{"compound": "antiparallel bilayer of H-WTe2 with its upper layer shifted 5/6 of the cell's long diagonal from AbA AcA stacking", "system": "sites lettered from the bottom, anions in capitals, AbA BaB is at 1/3", "method": "r2SCAN+rVV10", "remark": "not checked against measurements", "total energy referenced to the AbA BaB-stacked structure [meV per unit cell]": 68.93, "interlayer distance between facing atomic planes [Å]": 4.016}